We ran r2SCAN+rVV10 on a substrate-free HfO$_2$ film 8 cation layers thick, cut parallel to the ($\bar{1}$01) plane of the monoclinic P21/c crystal (3 added O (peroxo) per side per 35 Å² cell) (remark: not checked against measurements; the k-mesh can miss a band edge) and found that its E$_{ea}$ relative to the bulk conduction-band edge (mean of both sides) is 3.90 eV.

We ran r2SCAN+rVV10 on a substrate-free ZrO$_2$ film 6 cation layers thick, cut parallel to the (001) plane of the monoclinic P21/c crystal (clean film held at -3% biaxial lattice strain) (remark: not checked against measurements; the k-mesh can miss a band edge) and found that its E$_{ea}$ relative to the bulk conduction-band edge (mean of both sides) is 3.49 eV.